When the ligand transfer F* + AlCl(CH3)2 → CH3* + AlFCl(CH3), which hands CH3 to a top Y atom (originally bonded to 8 F) on YF3(010) (1.66 nm² cell) is calculated with r²SCAN+rVV10, the new carbon–yttrium bond length in the product is 2.56 Å.